First-principles data

Experiment gives unstrained AlCu (C2/m) a band gap of 0 eV (metallic, no gap). Within PW91, η2-AlCu [C2/m] (+2.4% biaxial strain in the (001) plane) is found to have a theoretical band gap of 0.00 eV. Within PBE+D3, a nanosheet of GeS is found to have a theoretical band gap of 1.78 eV.